A top Y atom (originally bonded to 8 F) carrying 1 py (py = pyridine) on YF3(010) surface (in-plane supercell area: 1.66 nm2) was studied in r²SCAN+rVV10, where its atomic charge of Y from Bader analysis equals 2.41 e, its total net charge on the ligands (Bader) equals 0.08 e, its outward displacement of the Y atom equals 0.15 Å, its d_min(Y–surface) equals 2.26 Å and its CN of Y to the surface (remaining bonds, excluding ligands) equals 8. Within r²SCAN+rVV10, a top Y atom (originally bonded to 3 O and 3 F) carrying 3 hfac (the surface has 3 F fewer) on fluorinated bixbyite Y2O3(111), with 3.1 F per nm² (1.94 nm² cell) (remark: a state may be metastable) is found to have an atomic charge of Y from Bader analysis of 2.19 e, a total net charge on the ligands (Bader) of -2.75 e, an outward displacement of the Y atom of 0.23 Å, a d_min(Y–surface) of 2.13 Å and a CN of Y to the surface (remaining bonds, excluding ligands) of 3.